First-principles data

| Compound | Space group | System | Functional | Remark | Result | experiment |
|---|---|---|---|---|---|---|
| caesium hexafluoroosmate(V) | R-3m | - | HISS | - | calculated band gap E_g 4.8 eV | - |
| BaCa3Zn4Ge4 | C2/m | - | PET-OMAD-S (machine-learned potential) | - | atomic volume 22 Å3/atom | - |
| sodium biselenate | I-4 | - | r2SCAN meta-GGA | - | harmonic average of the effective mass of holes over crystal directions 2.711 m₀ | - |
| Ca4Cl3FAt4 | I-42m | - | rVV10 | - | harmonic average of the effective mass of holes over crystal directions 1.863 m₀; highest Γ-point phonon frequency of the simulation cell 282.2 cm-1 | - |
| TiCoBi | F-43m | - | HSE06 hybrid DFT | - | calculated lowest direct band-gap energy E_dir 2.221 eV; harmonic average of the effective mass of holes over crystal directions 0.552 m₀ | - |
| KNbO2 | R3m | - | DFT (PBEsol) | - | static k value 11 | - |
| LaPdAg2 | R3m | on the lattice of LaPdCu2 | DFT (PBEsol) | without LO-TO splitting | highest-frequency Γ mode without LO–TO splitting 253 cm-1 | - |
| Ca2Zn3 | P-3m1 | - | LDA (VWN) | - | electronic DOS in a window of about ±0.2 eV centered on the Fermi energy 0.678 states/eV per atom | - |
| Li2PtO3 | C2/m | at 10 GPa | r²SCAN+D3(BJ) | without LO-TO splitting | highest-frequency Γ mode without LO–TO splitting 649 cm-1 | - |
| Cu2ZnIn2Se4S | Cm | - | DFT (PBEsol) | - | atomic volume 23 Å3/atom | - |
| Hf3W3Ge2Si | P-62m | on the lattice of Ti3W3Ge2Si | MACE-MPA-0 (machine-learned potential) | without LO-TO splitting | highest-frequency Γ mode without LO–TO splitting 489 cm-1 | - |
| tetragonal YOF | P4/nmm | - | HSE06 hybrid DFT | - | lattice parameter a 3.831 Å; c 5.455 Å; calculated density 5.141 g/cm³; avg. NN distance r_NN 2.316 Å | a = 3.91, c = 5.43 Å (γ, tetragonal PbFCl type); YOF (phase not stated): density = 5.18 g/cm³ |